Calculated properties

rutile SnO2 [P42/mnm], F on O's site next to a vacancy of Sn, charge -2, spin 1/2, about C1 symmetry, nucleus: Sn with 6 O at 2.03 to 2.07 Å, 3.95 Å from the atom with the most spin
functional: r2SCAN on HSE06 geometries
remark: the isotropic part lacks core polarization
isotropic ¹¹⁹Sn hyperfine coupling a: 31.8 MHz
axial ¹¹⁹Sn hyperfine coupling b (A∥ = a + 2b): -0.36 MHz

CH2N* dissociation to CH2* + N* at the (111) surface of nickel
functional: rev-vdW-DF2
remark: this method missed its lab check
activation barrier from the adsorbed reactant: 1.45 eV

Cu2O(100) with 5.6 bridging OH per nm² (a model of copper's native oxide), reaction pyridine → C5H4N* + H* (by C-H scission), 1.43 nm² cell
functional: HSE06-D3(BJ)//r2SCAN+rVV10
remark: r2SCAN+rVV10 missed its lab check on barriers
activation barrier (from the adsorbed state): 1.73 eV
transition-state energy (relative to the separated reactants): 0.94 eV

AlHF2 adsorbed on the Al-terminated Al3Ti(110) surface
functional: optB88-vdW//rev-vdW-DF2
remark: the same calculation in rev-vdW-DF2 missed its lab check on binding energies
harmonic free energy of adsorption at 10 Pa (200 °C): -0.56 eV
harmonic free energy of adsorption at 10 Pa (300 °C): -0.30 eV
harmonic free energy of adsorption at 10 Pa (400 °C): -0.04 eV